DFT results

ordered ScSi0.5Ge0.5S3 in No. 146 | r2SCAN+D3(BJ) | volume 21.4 Å3/atom
TiSn2Se6 in No. 12, -3.6% [010] uniaxial strain | r2SCAN+rVV10 | electronic DOS in a window of about ±0.2 eV centered on the Fermi energy 0.186 states/eV per atom
Cs3KAuI2Cl in No. 6 | r2SCAN+D4 | E_f -1.56 eV/atom
YSi2 in No. 191, under +1.2% shear between [0001] and [1-100] | DFT-HSE06 | lowest zone-centre optic mode frequency (negative when imaginary) 119.9 cm-1
RbLiSe in No. 129, at the lattice parameters of KLiSe | PET-OMat-S (machine-learned potential) | Voigt–Reuss–Hill shear modulus 15.25 GPa | aggregate Young's modulus Y (VRH) 39.35 GPa | C11 53.63 GPa | C12 18.84 GPa | C13 21.81 GPa | C33 48.91 GPa
CsCuC2 in P42/mmc | DFT (LDA) | volume 25.4 Å3/atom
VWRuC in No. 187 | OFR2 | electronic DOS in a window of about ±0.2 eV centered on the Fermi energy 0.612 states/eV per atom
NaCaCO3F in No. 187 | DFT-r2SCAN | computed bandgap energy 4.53 eV
PbSH2 in No. 8 | rVV10 | theoretical density 4.794 g/cm^3 | average nearest-neighbor distance 1.751 Å | cell parameter a 7.079 Å | b lattice parameter 4.048 Å | β angle of the conventional unit cell 112.2 degrees | average nearest-neighbor distance at the 3-coordinate Pb site 2.750 Å
KNaLiAsS4 in No. 82 | optPBE-vdW | volume 24.4 Å3/atom
ordered Cd0.8Hg0.2Se in No. 160, external pressure of 8 GPa | DFT (LDA) | volume 24.8 Å3/atom
CsBaGaCl6 in No. 149 | DFT-PBEsol | E_f -1.82 eV/atom
RbLiZnS2 in No. 15, +3% (100) biaxial strain | HISS | computed smallest direct gap 4.075 eV
Zn6TiO8 in No. 225 | DFT-r2SCAN | volume 10.3 Å3/atom
Ti6ZnSn in No. 200 | DFT-HSE06 | computed bandgap energy 0.00 eV
PdPt5Ag2 in No. 71 | EAM (force field) | S-wave velocity of the polycrystalline material 1.883 km s⁻¹ | Debye characteristic temperature from elastic data 256.6 K
ScGaAlN3 in Imm2, +1.5% uniaxial strain along [010] | PET-OMat-S (machine-learned potential) | strain energy 1.636 meV/atom | σ_uniaxial (tensile > 0) 3.457 GPa
CuSnPTe in No. 160 | DFT-PBEsol | lowest zone-centre optic mode frequency (negative when imaginary) 41.49 cm-1
Bi2O2Se in No. 139 | HISS | computed smallest direct gap 2.575 eV
ordered AuGa0.5Al0.5O2 in No. 187 | vdW-DF-cx | E_f -1.66 eV/atom
Rb2NaIrCl6 in I4/m | rMS-RPBEl | volume 29.1 Å3/atom
CaIrCuSi2 in No. 119 | DFT-PBEsol | electronic DOS in a window of about ±0.2 eV centered on the Fermi energy 0.423 states/eV per atom | Voigt–Reuss–Hill shear modulus 56.80 GPa | aggregate Young's modulus Y (VRH) 148.2 GPa | C11 200.8 GPa | C12 75.74 GPa | C13 94.07 GPa
HgGa4Sb4Te in No. 160 | DFT-r2SCAN (remark: doubtful: the gap is so narrow that the bands may be crossed or inverted) | computed bandgap energy 0.13 eV
ordered Ga0.4Al0.2In0.4N in No. 160 | PET-OMat-S (machine-learned potential) | K0 145 GPa